First-principles data

According to HSE06, orthorhombic ZrNb2VN4 (Pmm2) has a density of electronic states g(E) within roughly 0.4 eV on either side of the Fermi level of 0.296 states/eV per atom. At the HSE06 level, Cu2HgGeSSe3 (Cm) (remark: doubtful: it includes the strain energy of another functional's geometry) shows a formation enthalpy of -0.37 eV per atom. According to HSE06, cubic Ba2RuInO6 (Fm-3m) (remark: not the ground state) has a calculated largest spacing between adjacent energy levels near the Fermi level of 2.408 eV, a calculated electronic gap between occupied and empty levels of 2.408 eV and a largest local spin magnetic moment μ_spin of 1.844 μB. At the PBEsol level, Cd incorporated on the Ta sublattice in M-type LuTaO4 (Cd doping level: 12.5%) shows a net μ_spin per cell of 3 μB and a largest local spin magnetic moment μ_spin of 0.564 μB.